Simulation summary

[r2SCAN meta-GGA] B on Si's site with added H near the interface of pseudomorphic Si0.75Ge0.25 on Si(001), 7.6 Å into the Si0.75Ge0.25 from interface 1 (remark: one site in one model; one charge is only metastable; the passivant doesn't stay bonded at the defect; the same calculation in HSE06 missed its lab check): thermodynamic charge transition level ε(0/-1) referenced to the Si0.75Ge0.25 valence band maximum = 1.42 eV, thermodynamic charge transition level ε(0/-2) referenced to the Si0.75Ge0.25 valence band maximum = 0.82 eV
[HSE06 hybrid DFT] Pt on Si's site with added H near the interface of SiO2 on Si0.75Ge0.25(001) strained to Si, within Si0.75Ge0.25, 3.4 Å from interface no. 1 (remark: one site in one model; not checked against measurements): thermodynamic charge transition level ε(0/-1) referenced to the Si0.75Ge0.25 valence band maximum = 0.22 eV